{"formula": "Co2NiPd", "sg": "Pmm2", "xc": "DFT (LDA)", "remark": "doubtful: it includes the strain energy of another functional's geometry", "ΔE_mix vs. P-6m2 CoNi and P-6m2 CoPd [meV per atom]": 19.16}